Simulation summary

isolated Sn center in polar HfO2:Sn for Δμ(O) = −3 eV by r2SCAN (Freysoldt) => trap depth of the first electron 0.781 eV, optical depth of the first trapped electron 2.03 eV, binding energy E_b 0.000 eV